Computed values

With r²SCAN+rVV10 on rev-vdW-DF2 geometries, we obtain for an ordered monolayer of the phosphonic acid C6H7O3P (R-PO(OH)2 → RPO3H* + H*, R = phenyl, H* on a surface anion) on bare (10-10) surface of AlN (grafting density 2.59 molecules/nm², 2 per simulation cell) (remark: this kind of calculation missed its lab check; such changes were mostly too negative; protons moved, so the layer isn't quite the equation's product) a work function change upon coating (vacuum level shift, no band bending) of 0.67 eV.
With HISS, we obtain for a vacancy of O next to interstitial H in monoclinic HfO2 in P21/c (on the O site with 3 Hf neighbours at a mean 2.08 Å, net spin 0 μB at charge +3 and 1 μB at charge +2) (remark: one charge is never the lowest (negative U); the pair isn't bound at some charges; such values missed their lab check) a full width at half maximum of the emission band at 0 K for electron capture at charge +3 of 0.52 eV.
Calculations on an O vacancy with added H near the interface of monoclinic HfO2(001) on amorphous SiO2 (at a depth of 0.7 Å in monoclinic HfO2 from interface 1) with r²SCAN (remark: one site in one model; the defect moves or rebonds away from this site; the passivant doesn't stay bonded at the defect; a nearby site is lower; a lower state of another sort isn't counted; its depth differs with its charge; not checked against measurements) yield a binding energy with respect to atomic H (positive = exothermic binding), q = +2 → +2 of 0.26 eV.
With HSE06, we obtain for Ga vacancy (V_Ga) near the heterojunction of pseudomorphic In0.5Ga0.5As with InP(001) (d = 2.3 Å from interface 1 into In0.5Ga0.5As, NN: 4 As) (remark: one site in one model; the defect moves or rebonds away from this site) a net spin polarization N↑ − N↓ in charge state -1 of 0.00 μ_B and a shortest As···As separation across the vacancy, charge state -1 of 2.51 Å.
With RPBE//r²SCAN+rVV10, we obtain for the reaction Si-H* + SiMe3(NHSiMe3) → Si-NHSiMe3* + SiHMe3 (ligand's swap with surface hydrogen) on Si(100)-(2×1), with one H on each dimer atom (1.18 nm² cell) (remark: not checked against measurements) an E(pre-reaction complex) − E(surface) − E(gas-phase reactant) of 0.38 eV, a reaction energy with reactants and products at infinite separation of 0.48 eV, a reaction energy ΔE from non-interacting reactants to adsorbed products, desorption not included of 0.75 eV and an energy of desorption of the volatile reaction product of -0.27 eV.
With PBEsol on HSE06 geometries, we obtain for the magnesium-oxygen pair (Mg(C)–O(C)) in cubic diamond (C) (charge +2, spin 1, about C3v symmetry, nucleus: C with 4 C at 1.53 to 1.55 Å, 2.33 Å from the atom with the most spin, mean of 6 alike) an A_iso(¹³C) of 9.07 MHz, a ¹³C anisotropic hyperfine parameter b (A∥ = a + 2b) of 2.43 MHz and a Voronoi atomic spin population ρ of 0.036 electrons.
Calculations on the aqueous cleavage of the Ti-O bond of Ti(OH)3-OTi(OH)3 (a cluster model of TiO2) by oxalic acid (3 additional explicit waters, etchant concentration 1 mol/L, via initial coordination of the entering group to the metal) with PBE0-D3(BJ)/SMD//B3LYP-D4 (remark: this method missed its lab check; the metal has fewer neighbors than in many solids, so may react far more easily than its film; the metal may hold too few waters; ωB97M-V's barriers on metals are below measured ones; forms with a further bridge, which can be much lower, were left out) yield an effective activation Gibbs energy at 25 °C (maximum rise above the lowest preceding minimum, reactants included) of 57.1 kJ mol⁻¹ and a base-10 logarithm of the per-bond Eyring rate in s⁻¹ at 25 °C and an etchant concentration of 1 mol L⁻¹ of 2.8.
Calculations on two layers of pseudomorphic Ag on Pt(111) with GGA-PBEsol (remark: the added element's arrangement is assumed) yield an Ag d-band center relative to E_F, topmost layer of -4.13 eV.
Calculations on a bilayer of SnSSe (S-Sn-Se from the bottom) on ZrS2 in AbC AbC stacking (sites lettered from the bottom, anions in capitals, strained to a common lattice) with rev-vdW-DF2 (remark: not checked against measurements) yield a VBM relative to the vacuum level above of -6.016 eV and an energy of the conduction band bottom with the top-side vacuum level set to zero of -5.329 eV.
Calculations on the elementary step SiH3CH3* → CH3* + SiH3* over the Si termination of TaSi2(10-12) in the presence of preadsorbed chlorine (9.2 atoms/nm²) (simulation cell of 1.53 nm² in the surface plane) with r²SCAN+rVV10//rev-vdW-DF2 (remark: not checked against measurements; the surface itself rearranges; the layer rearranges into a higher form than its reference, and a lower one may exist; the layer has a lower arrangement that the search missed; may include a further rebuilding of the surface; the layer is metastable) yield a reaction energy with each species adsorbed separately of 1.49 eV.
Calculations on a Si atom (in a molecule with no bond to the surface; bonded to 3 H and N) of intact adsorbed SiH3(NEt2) on silanol-terminated SiO2 (α-cristobalite, (101) face) with 4.9 single ≡Si–OH sites per nm² (surface coverage 0.61 nm⁻²) with PBEsol ΔSCF on r²SCAN+rVV10 geometries (remark: not checked against measurements) yield a core-level Si 2p3/2 binding-energy shift (relative to Si bonded to 3 H and N in gaseous SiH3(NEt2)) of 0.24 eV.
With PBE0-D3(BJ)//ωB97X-D3(BJ), we obtain for the gas-phase abstraction ScCp2Cl + H → ScCp2 + HCl (remark: the same calculation in ωB97M-V missed its lab check on transition metals' reaction enthalpies) an enthalpy change of the reaction at 298 K of 55.4 kJ mol⁻¹.
Calculations on tungsten at the lead position (W(Pb)) in galena (PbS) in Fm-3m, cubic with r²SCAN+rVV10 with HSE06 band edges (remark: a charge may not be stable; such peaks were too low in GaN; this method missed its lab check on levels) yield a photoluminescence peak energy for radiative recombination of a conduction-band electron with the defect in charge state +4 of 0.27 eV.
With RPBE on rescaled rev-vdW-DF2 geometries, we obtain for Sc-terminated ScSi(010) with one Sc atom in the surface plane replaced by Pd (axes c < a < b) (remark: the same calculation in rev-vdW-DF2 missed its lab check on pure metals) a substitution energy of Pd for Sc relative to bulk Pd and bulk Sc of 0.66 eV and a solute segregation energy (zero at the corresponding site 4.8 Å deep, negative where this site is more stable) of -0.70 eV.
With HISS, we obtain for a complex of one oxygen vacancy and 2 hydrogen atoms near the interface of HfO2 on Si(001) (2.7 Å inside the amorphous HfO2 layer from interface 1, the top (001) Si face) (remark: one site in one model; not checked against measurements) a binding energy of 2 H relative to free atoms (positive = bound), in charge state +1 before and after of 4.39 eV and a binding energy of 2 H relative to free atoms (positive = bound), in charge state 0 before and after of 6.09 eV.
Calculations on a surface Ir atom (bonded to H, O and 9 Ir; 1.2 Å below the adsorbate-free surface's top heavy atom; one of 2 alike) beside reacted SiH2(NMe2)2 (split into C4H12N2Si (on Ir and O), H (on O) and H (on Ir)) on 0.25 ML O(fcc)/Ir(111)-(2×2) (surface coverage 0.98 nm⁻²) with PBEsol ΔSCF on r²SCAN+rVV10 geometries (remark: its lab check passed, but had no case like this; other products may be lower) yield an Ir 4f7/2 core-level binding energy relative to E_F (calibrated against one experimental peak) of 60.67 eV and an Ir 4f7/2 chemical shift referenced to the substrate's own Ir 4f7/2 line of -0.14 eV.
With B3LYP-D4/C-PCM with no outer waters, we obtain for aqueous [CeF4(H2O)3]⁻ (distorted capped trigonal prismatic, doublet) a largest harmonic wavenumber of 3820 cm⁻¹.
Calculations on Al_Ta at the (10-12) twin boundary of WC-type TaN (0.69 nm² per solute atom) with r²SCAN (remark: not checked against measurements) yield a Δ(2γ_int) per solute atom in the Rice-Wang model, solute at its most stable site on either fracture surface (negative = embrittling) of -1.67 eV, a segregation-induced change in ideal work of fracture per unit area, solute at its most stable site on either fracture surface of -0.39 J m-2 and a free-surface segregation energy ΔE_seg^FS in TaN, relative to the solute on a substitutional bulk site, for the most stable site on either fracture surface (negative = segregation favored) of -3.09 eV.
With r²SCAN+rVV10, we obtain for one N2 molecule in amorphous Ta3N5 (at one cell's lowest site, centred 2.44 Å from the nearest atom of the undisturbed glass, closest contact N to Ta 2.23 Å) (remark: not checked against measurements; a learned potential made the glass; bonds of the glass change; for the intact gas, which may also react with the glass) a binding energy of the dissolved species in the host (free gas as zero, negative if bound) of 1.66 eV and a ΔZPE of dissolution of 0.08 eV.
With r²SCAN, we obtain for the carbon-carbon pair (C(O)–C(O)) in β-Ga2O3 (charge +1, at a 3-fold site of O, Ci symmetry, local vibrational mode: the only one, mainly a stretch of C-C) a mode kinetic energy fraction on one of the two defect C atoms of 0.50 and a modal KE fraction on the other defect C of 0.50.
Calculations on bromine atoms randomly occupying molybdenum lattice sites in cubic Mo in Im-3m, cubic (N_defects/N_sites = 6.0/100) with r²SCAN on PBEsol geometries yield an estimated relative weight of Mo states in the Fermi-level PDOS of 98 % and an estimated relative weight of Br states in the Fermi-level PDOS of 2 %.
With r²SCAN, we obtain for interstitial H in amorphous In-Sn-Zn oxide (In:Sn:Zn = 1:1:1) (mean over O sites bonded to 1 Sn + 3 Zn) (remark: a learned potential made the glass; not checked against measurements) an energy offset from the mean O site, q = +1 of -0.15 eV.
With r²SCAN, we obtain for copper at the titanium position (Cu(Ti)) in tetragonal SrTiO3 in I4/mcm, tetragonal (total magnetic moment 0 μB for q = +1 and 1 μB for q = 0) (remark: depends on the cell's size; may include a distortion of the host itself) a mass-weighted displacement ΔQ between charge states +1 and 0 of 2.26 amu^½ Å and a maximum atomic displacement between charge states +1 and 0 of 0.12 Å.
Calculations on Hg on Si's site in zinc-blende SiGe in F-43m (an ordered alloy, charge +1, spin 3/2, about Td symmetry, nucleus: Hg with 4 Ge at 2.59 to 2.60 Å, part of the defect and with the most spin) with DD-PBE0 on HSE06 geometries (remark: the ground state is unsure; probably depends on the cell's size; sensitive to the k-mesh) yield a Voronoi atomic spin population ρ of 0.286 electrons.
With LAK on r²SCAN geometries, we obtain for an O atom (bonded to 2 In and 2 Zn; 3.62 Å from the defect) at an O vacancy (charge 0; the missing O was bonded to 2 In, 1 Ga and 1 Zn; nearest metals In at 1.7 Å, In at 1.9 Å, Zn at 2.6 Å, Ga at 3.2 Å and Ga at 3.3 Å) in amorphous multicomponent oxide with In, Ga and Zn cations in a mole ratio of 5:1:3 (remark: such values missed their lab check; a learned potential made the glass) an oxygen-17 quadrupolar coupling C_Q of 2.53 MHz.
Calculations on the nitrogen-tin pair (N(O)–Sn(In)) in cubic In2O3 (charge +1, spin 1/2, on the In site with 6 O at a mean 2.18 Å, about C1 symmetry, nucleus: In with 5 O at 2.13 to 2.33 Å and 1 N at 2.22 Å, 2.22 Å from the atom with the most spin) with DD-PBE0 on HSE06 geometries (remark: the sign means little, as η is near 1) yield a ¹¹⁵In nuclear quadrupole coupling constant of -77.3 MHz.
Calculations on copper diffusion along the (001) Σ5 twist boundary in fcc Rh with r²SCAN (remark: this method missed its lab check) yield a diffusion barrier of the Cu_RhV_Rh pair along [310] of 0.54 eV and a diffusion barrier of the Cu_RhV_Rh pair along [-130] of 0.54 eV.
With PBEsol ΔSCF on r²SCAN+rVV10 geometries, we obtain for a C atom (in C2HF3O2; bonded to 3 F and C) of reacted CF3COOH (inserted into a surface Si-N bond) on non-crystalline Si2N2O with 1.7 NH2, 3.4 OH and 3.4 NH terminations per nm² (surface coverage 0.85 nm⁻²) (remark: its lab check passed, but had no case like this; one small patch, and a learned potential made the glass; the surface is metastable, as it has a lower form; other products may be lower) a binding energy E_b of the carbon 1s level with respect to the vacuum level of the surface without adsorbates (calibrated to one measured line) of 297.05 eV.
Calculations on rhodium at the cadmium position (Rh(Cd)) in wurtzite CdSe with DD-RSH-CAM (remark: spin-orbit coupling matters here, and is left out; less sure for a partly filled d or f shell) yield a donor level (0/+1) above E_v of 0.13 eV and a donor level (0/+1) below E_c of 1.97 eV.
With PBEsol ΔSCF on r²SCAN+rVV10 geometries, we obtain for a C atom (bonded to 3 H and Al) of intact adsorbed AlMeCl2 on Ru(0001)-(2×2) with 0.25 ML of O in hcp sites (surface coverage 0.99 nm⁻²) (remark: not checked against measurements; the hole is probably overscreened in this small cell) a core-level C 1s binding-energy shift (relative to C bonded to 3 H and Al in gaseous AlMeCl2, after adding the adsorbate-free surface's work function) of -1.39 eV.
With PBE0-D3(BJ)/SMD//B3LYP-D4, we obtain for cleavage of Ge–O in Ge(GeH3)3–OGeH3 by HF2⁻ (aq.), native Ge oxide cluster model (associative attack at 1 molar etchant, with 3 more water molecules included explicitly) (remark: this method missed its lab check) an effective activation Gibbs energy at 25 °C (maximum rise above the lowest preceding minimum, reactants included) of 72.3 kJ mol⁻¹ and a base-10 logarithm of the per-bond Eyring rate in s⁻¹ at 25 °C and an etchant concentration of 1 mol L⁻¹ of 0.1.
With transition-state theory on RPBE with r²SCAN+rVV10's prefactor, we obtain for a single Au adatom on the W(100) surface (remark: the same calculation in r2SCAN+rVV10 missed its lab check on barriers) a per-path rate constant for hopping in the direction with the second-lowest barrier at 25 °C of 370000 s⁻¹, a per-path rate constant for hopping in the direction with the second-lowest barrier at 100 °C of 7.5e+06 s⁻¹, a per-path rate constant for hopping in the direction with the second-lowest barrier at 250 °C of 2.3e+08 s⁻¹ and a per-path rate constant for hopping in the direction with the second-lowest barrier at 400 °C of 1.6e+09 s⁻¹.